With HSE06-D3(BJ)//r²SCAN+rVV10 with a ωB97M-V cluster correction, we obtain for the etch step (*Si)2Si(OH)2 + H2O(g) + H2O(g) → (*Si)Si(OH)3 + *SiH + H2O(g) (H2O breaking the Si-Si back bond, with a second H2O as the proton's relay; once the site has reacted with 1 H2O) on Si0.5Ge0.5(100)-(2×1), with one H on each dimer atom (at the Si that starts bonded to O at 1.64, O at 1.65, Si at 2.36 and Si at 2.36 Å, whose 2.36 Å bond breaks, 1.22 nm² cell) (remark: r2SCAN+rVV10 missed its lab check on barriers; one random arrangement of the alloy) an intrinsic activation barrier (referenced to the adsorbed reactants) of 1.50 eV, a transition state energy ETS referenced to the free reactants of 0.50 eV and an activation energy of the reverse reaction starting from the adsorbed products of 1.72 eV.
With HSE06-D3(BJ)//r²SCAN+rVV10, we obtain for the reaction PH2C(CH3)3(g) → PHC(CH3)3* + H* (dissociative adsorption; PHC(CH3)3 goes to the In atom and H to the As atom) at two bonded surface atoms (bare In and bare As) on clean InAs(110) (1.57 nm² cell) (remark: r2SCAN+rVV10 missed its lab check on barriers) a transition-state energy relative to the adsorbed state of 1.56 eV, a relative energy of the transition state (zero = separated reactants) of 0.26 eV and a reverse barrier of 1.01 eV.
With ωB97M-V//r²SCAN+rVV10, we obtain for the ligand transfer F* + SiBr4 → Br* + SiFBr3, which hands Br to a top Zr atom (originally bonded to 5 F and 3 O) on F-terminated m-ZrO2(-111) (18.0 F nm⁻²) (1.33 nm² cell) (remark: r2SCAN+rVV10 missed its lab check on barriers; no saddle was found; the product has a lower form; the starting site has a lower form; the surface is metastable, as it has a lower form) a ΔE‡ relative to the adsorbed state of 1.19 eV and an effective barrier including desorption, defined as the largest rise from any state to a later state of 1.19 eV.
With RPBE//r²SCAN+rVV10, we obtain for the reaction Ge2H5* → GeH* + GeH4(g) (elimination from an adsorbed fragment; the group's GeH3 leaves with one of its own H atoms) at the two atoms of one dimer (Si-Ge2H5 and Si-H) on otherwise H-covered Si(001)-2×1 (2.36 nm² cell) (remark: not checked against measurements; the saddle covers only part of the step) a reaction barrier, largest energy increase from a minimum to a saddle of 1.55 eV.
Calculations on the reaction C5H5* → C5H4* + H* (ligand's decomposition on a metal; following CpH → C5H5* + H) on clean aluminum (111) surface (1.10 nm² cell) with rev-vdW-DF2//r²SCAN+rVV10 (remark: a lower path may exist) yield an Ea of 2.01 eV and a reverse barrier of 1.12 eV.
With ωB97M-V//r²SCAN+rVV10, we obtain for the ligand transfer F* + AlCl(CH3)2 → Cl* + AlF(CH3)2, which hands Cl to a top Ga atom (originally bonded to 5 F; already with 1 Cl in place of as many F) on GaF3(01-12) at its fivefold site (2.01 nm² cell) (remark: r2SCAN+rVV10 missed its lab check on barriers; a higher saddle may lie on the way; no saddle was found; other bonds change too; the ligand ends on another atom) a barrier height measured from the initial state of the reaction path of 1.71 eV.
Calculations on the reaction O-SiH(NMe2)2* + MeOH → O-SiH(NMe2)(OMe)* + HNMe2 (co-reactant's ligand exchange; following O-H* + SiH(NMe2)3 → O-SiH(NMe2)2* + HNMe2; the grafted Si is bonded to one O of the surface) on α-cristobalite SiO2(101) with a single-silanol surface concentration of 4.9 × 10¹⁴ cm⁻² (1.63 nm² cell) with HSE06-D3(BJ)//r²SCAN+rVV10 with a ωB97M-V cluster correction (remark: r2SCAN+rVV10 missed its lab check on barriers) yield a transition-state energy above the adsorbed reactants of 0.93 eV, a transition state energy ETS referenced to the non-interacting reactants of 0.15 eV and a reverse barrier height measured from the adsorbed product state of 0.97 eV.
With rev-vdW-DF2//r²SCAN+rVV10, we obtain for the reaction GeH3SiH3(g) + H* → GeH3* + SiH4(g) (exchange with a surface group; the molecule's Ge atom gives one of its own H atoms to the leaving group, and takes the surface's) at a surface Ge atom on Ge(111) surface with H termination (1.25 nm² cell) (remark: not checked against measurements) a transition-state energy relative to the adsorbed state of 1.35 eV, a relative energy of the transition state (zero = separated reactants) of 1.14 eV, a reverse reaction barrier relative to the adsorbed product state of 1.72 eV and an energetic span of the reaction path, desorption included (largest rise from any state to a later one) of 1.35 eV.
Calculations on the ligand transfer F* + Ga(CH3)3 → CH3* + GaF(CH3)2, which hands CH3 to a top Li atom (originally bonded to 5 F) on LiF(100) (1.18 nm² cell) with ωB97M-V//r²SCAN+rVV10 (remark: r2SCAN+rVV10 missed its lab check on barriers; no saddle was found; the ligand ends on another atom) yield a ΔE‡ relative to the adsorbed state of 2.96 eV.
Calculations on the reaction O-H* + [Cu(iPr-amd)]2 → O-Cu2(iPr-amd)* + HiPr-amd (first ligand exchange; iPr-amd = N,N'-diisopropylacetamidinato) on α-Al2O3(0001), hydroxylated, 15.3 bridging OH groups/nm² (1.37 nm² cell) with ωB97M-V//r²SCAN+rVV10 (remark: r2SCAN+rVV10 missed its lab check on barriers) yield a transition-state energy relative to the adsorbed state of 1.51 eV, a relative energy of the transition state (zero = separated reactants) of -0.38 eV, a reverse reaction barrier relative to the adsorbed product state of 0.40 eV and an energetic span of the reaction path, desorption included (largest rise from any state to a later one) of 1.85 eV.
Calculations on the reaction Zn(C2H5)2(g) → ZnC2H5* + C2H5* (dissociative adsorption; ZnC2H5 goes to the Sb atom and C2H5 to the In atom) at two bonded surface atoms (bare In and bare Sb) on adsorbate-free InSb(110) (1.80 nm² cell) with rev-vdW-DF2//r²SCAN+rVV10 (remark: r2SCAN+rVV10 missed its lab check on barriers) yield a transition-state energy relative to the adsorbed state of 0.53 eV, a relative energy of the transition state (zero = separated reactants) of -0.15 eV, a reverse barrier of 0.67 eV and an overall reaction barrier, maximum energy rise from any state to a subsequent state of 0.53 eV.
With HSE06-D3(BJ)//r²SCAN+rVV10, we obtain for the etch step *GaF3 + HCl(g) → *GaF3-Cl + H (on 1 O), where Cl is shared with Ga (HCl splitting its H-Cl bond) on fluorinated beta-phase Ga2O3(010) carrying 2.9 on-top F and 8.7 bridging F per nm² (1.37 nm² cell) (remark: not checked against measurements; the surface is metastable, as it has a lower form) an intrinsic activation barrier (referenced to the adsorbed reactants) of 1.50 eV and a transition state energy ETS referenced to the free reactants of 0.88 eV.